Simulation summary

We ran HSE06 on r²SCAN geometries on a Zn atom (bonded to 4 O; 3.88 Å from the defect) at interstitial H (charge -1; as H on metal; nearest metals Zn at 1.6 Å, Zn at 1.7 Å, Zn at 2.7 Å, Zn at 2.9 Å and Zn at 3.0 Å) in amorphous Ga-Zn-O with Ga:Zn = 1:5 (remark: such values missed their lab check; a learned potential made the glass; usually not the lowest form at this charge; includes a lasting rearrangement of the glass) and found that its quadrupole coupling C_Q of ⁶⁷Zn is 29.3 MHz.